GGA-PBEsol predicts that a neutral sulfur vacancy (4-fold site) in AlInS3 in P6_3/mmc (30-atom host supercell, chemical potentials taken from the elemental phases) has a formation energy of 1.9 eV.

GGA-PBE gives a neutral nickel-on-phosphorus antisite defect (site 1 of 2) in Ni4P4SrZr in C2/m (30-atom host supercell, chemical potentials taken from the elemental phases) (remark: doubtful: it includes the strain energy of another functional's geometry) a formation energy of 1.5 eV.

optB88-vdW gives a neutral tungsten vacancy (next to 1 Ge and 9 Si) in Ge3Si5W4 in Amm2 (24-atom host supercell, chemical potentials taken from the elemental phases) (remark: doubtful: it includes the strain energy of another functional's geometry) a formation energy of 2.6 eV.

r²SCAN predicts that a neutral potassium self-interstitial in Cl2KNa in P4/mmm (32-atom host supercell, chemical potentials taken from the elemental phases) has a formation energy of 1.8 eV.

PET-OMat-S (machine-learned potential) gives a neutral titanium vacancy in C54 Si2Ti in Fddd (Ti-rich limit, 36-atom supercell) a formation energy of 3.7 eV.

PET-MAD-S 1.6+D3(BJ) (machine-learned potential) gives a neutral tellurium vacancy (site 4 of 5) in BiSb3SeTe5 in Cm (30-atom host supercell, chemical potentials taken from the elemental phases) a formation energy of 1.9 eV.

r²SCAN gives a neutral copper interstitial in GeSi in P-3m1 (Si-rich limit, 36-atom supercell) (remark: doubtful: it includes the strain energy of another functional's geometry) a formation energy of 1.4 eV.

LDA predicts that a neutral copper interstitial in CdS2SeZn2 in I-4m2 (30-atom host supercell, chemical potentials taken from the elemental phases) (remark: doubtful: it includes the strain energy of another functional's geometry) has a formation energy of 2.0 eV.

PBE+D3(BJ) predicts that a neutral magnesium vacancy (site 2 of 2) in Mg3O5Zn2 in C2/m (30-atom host supercell, chemical potentials taken from the elemental phases) (remark: doubtful: it includes the strain energy of another functional's geometry) has a formation energy of 7.6 eV.

r²SCAN gives a neutral potassium vacancy in Hg2K in Imma (K-rich limit, 24-atom supercell) a formation energy of 1.3 eV.

GGA-PBEsol gives a neutral oxygen vacancy in pyrite-type GeO2 (O-rich limit, 24-atom supercell) a formation energy of 4.0 eV.

PBE+D3 gives a neutral selenium vacancy in Hg2SeTe in R3m (28-atom host supercell, chemical potentials taken from the elemental phases) a formation energy of 1.0 eV.

GGA-PBEsol predicts that a neutral arsenic vacancy (site 2 of 6) in AlAs2Ga in Cm (36-atom host supercell, chemical potentials taken from the elemental phases) has a formation energy of 3.5 eV.

LDA gives a neutral Zn-on-Cu antisite (site 2 of 2) in Cu2ZnSiSe4 in I-4 (32-atom cell, from the pure elements) (remark: doubtful: it includes the strain energy of another functional's geometry) a formation energy of 0.6 eV.

MACE-MPA-0 (machine-learned potential) gives a neutral oxygen vacancy (next to 3 Ga) in AlGaIn2O6 in P-6m2 (30-atom host supercell, chemical potentials taken from the elemental phases) a formation energy of 4.6 eV.

LDA gives a neutral strontium vacancy in B6Sr in Pm-3m (B-rich limit, 56-atom supercell) (remark: doubtful: it includes the strain energy of another functional's geometry) a formation energy of 3.1 eV.